Simulation summary

Q: What does r2SCAN+rVV10 give for La4GaTe3 (space group P2/c)?
A: The net magnetic moment μ is 0.0 μB per atom.

Q: What does r²SCAN give for MgZn2-type HfAl2?
A: The net magnetic moment μ is 0.0 μB per atom.

Task: estimate the r²SCAN result for BiInS2 (space group P2_1/m).
Answer: net magnetic moment μ 0.0 μB per atom

Q: What does r²SCAN give for BaCa2Cl6 (space group P-31m)?
A: The net magnetic moment μ is 0.0 μB per atom.